{"compound": "gaseous Ti(GeH3)Cl3", "system": "name: trichloro(germyl)titanium", "method": "binary-encounter-Bethe (BEB) theory on G0W0 levels//ωB97X-D3(BJ)", "remark": "not checked against measurements", "total electron-impact ionization cross section at 10 eV [Å²]": 0.0321, "total electron-impact ionization cross section at 12 eV [Å²]": 0.279, "total electron-impact ionization cross section at 15 eV [Å²]": 2.81, "total electron-impact ionization cross section at 20 eV [Å²]": 7.51, "total electron-impact ionization cross section at 30 eV [Å²]": 13.5, "total electron-impact ionization cross section at 50 eV [Å²]": 17.7}
{"compound": "gaseous Co(O)H2", "system": "name: dihydridooxocobalt", "method": "binary-encounter-Bethe (BEB) theory on Hartree-Fock orbitals with an ωB97M-V threshold", "remark": "not checked against measurements; a species has a lower, rearranged form", "total electron-impact ionization cross section at 10 eV [Å²]": 0.00528, "total electron-impact ionization cross section at 12 eV [Å²]": 0.127}